First-principles data

## Pb7S5Se2 (space group R-3m), at 6 GPa
MS2 results
remark: doubtful: the gap is so narrow that the bands may be crossed or inverted
computed band gap E_g: 0.13 eV

## Mg2Zn3Se2O3 (space group P1)
PBEsol results
conduction-band effective mass: 0.15 mₑ